Simulation summary

freestanding ($\bar{1}$11)-oriented monoclinic HfO$_{2}$ (P21/c) thin film with a thickness of 6 cation layers, bare, doped with 1 Ce for Hf per 44 Å² cell, dopants in the outermost cation layer
functional: r2SCAN on r2SCAN+rVV10 geometries
remark: the same calculation in r2SCAN+rVV10 missed its lab check
segregation energy from the film's middle (negative if favorable): -1.218 eV per Ce